Simulation summary

formula & case & method & remark & net growth per cycle (GPC) of Ru at 100 °C [atoms/nm²] & net growth per cycle (GPC) of Ru at 200 °C [atoms/nm²] & net growth per cycle (GPC) of Ru at 300 °C [atoms/nm²] & net growth per cycle (GPC) of Ru at 400 °C [atoms/nm²] \\
\hline
Ru growth on Ru(0001) by thermal ALD with Ru(hfac)2(CO)₂ and Zn(C₂H₅)₂ pulses, in that order & doses: 10 Pa for 2 s then 100 Pa for 10 s, with 5 s purges, hfac: hexafluoroacetylacetonate & a mean-field microkinetic model on optB88-vdW//rev-vdW-DF2 (worse than guessing on published processes) & this model missed its lab check; the model has no sink for the precursor's carbon, so any that stays limits growth; no growth of Ru, with solid C favoured; that may be false, as this functional puts deposition too far uphill & 0.00 & 0.00 & 0.00 & 0.00 \\